{"formula": "Ru", "sg": "P6_3/mmc, No. 194", "case": "F-H complex (off-center substitutional F at the Ru site, interstitial H), 96-site supercell", "xc": "r2SCAN meta-GGA", "remark": "not checked against measurements; may include binding to the vacancy beside F; the interaction reaches far, so further shells and periodic images may matter", "binding energy of the lowest-energy configuration found (positive = attractive) [eV]": 0.480}
{"formula": "CuAl2", "sg": "I4/mcm, No. 140", "case": "Mn_Cu-F_i pair, θ phase structure, 96-site supercell, 3.31 Å apart, sharing 1 host neighbour, F beside 2 Al", "xc": "RPBE on rescaled r2SCAN geometries", "remark": "not checked against measurements; the functionals find different magnetic states", "binding energy (positive for attraction) [eV]": 0.007}
{"formula": "Nb", "sg": "Im-3m, No. 229", "case": "Ta_Nb-O_i pair, 108-site supercell, 5.07 Å apart, sharing 1 host neighbour, O beside 6 Nb", "xc": "RPBE on rescaled r2SCAN geometries", "remark": "not checked against measurements", "binding energy (positive for attraction) [eV]": 0.052}
{"formula": "Mo", "sg": "Im-3m, No. 229", "case": "interstitial B paired with interstitial O, 108-site supercell", "xc": "PBEsol on rescaled r2SCAN geometries", "remark": "not checked against measurements; the interaction reaches far, so further shells and periodic images may matter", "binding energy of the lowest-energy configuration found (positive = attractive) [eV]": 0.513}
{"formula": "one C atom on free-standing monolayer h-BN with a four-atom hole (one N and its three neighbours) whose 6 rim atoms are replaced by O", "xc": "r2SCAN+rVV10", "remark": "barely checked against measurements; the atom pulls one of the sheet's from its place", "adsorption energy at the most favorable site (isolated-atom reference, positive if exothermic) [eV]": 3.58, "relative stability vs an adatom on the pristine sheet at the deepest site (negative = more stable) [eV]": -2.51}
{"formula": "Co", "sg": "Fm-3m, No. 225", "case": "N–N interstitial–interstitial complex, 108-site supercell, 4.96 Å apart, sharing no host neighbours, each N beside 6 Co", "xc": "r2SCAN meta-GGA", "remark": "not checked against measurements; r2SCAN overstates cobalt's moment", "binding energy (positive for attraction) [eV]": 0.040}
{"formula": "NiAl", "sg": "Pm-3m, No. 221", "case": "Si–O complex, with Si substituting for Al and O sitting off-center in the Ni vacancy,, CsCl type structure, 108-site supercell, 3.79 Å apart, on lattice sites 4.75 Å apart, sharing 1 host neighbour, O beside 4 Al and 1 Ni", "xc": "RPBE on rescaled r2SCAN geometries", "remark": "not checked against measurements; may include binding to the vacancy beside O", "binding energy (positive for attraction) [eV]": 0.057}
{"formula": "graphene (free-standing) with a six-atom, single-ring vacancy, plus one F atom", "xc": "HSE06-D3(BJ) on r2SCAN+rVV10 geometries", "remark": "barely checked against measurements", "adsorption energy at the most favorable site (isolated-atom reference, positive if exothermic) [eV]": 5.29, "adsorption energy referenced to ½ F2, at the deepest site [eV]": -4.53, "relative stability vs an adatom on the pristine sheet at the deepest site (negative = more stable) [eV]": -4.05}